First-principles data

PBEsol gives the (1 0 0) surface plane of ordered Ga0.2Al0.8N [I-4] (13.9 Å thin film) a surface energy σ of 4.13 J/m^2.